crystal	symmetry	theory	calculated band gap [eV]
ScV6Ge4Si2	P6/mmm	DFT (r2SCAN)	0.0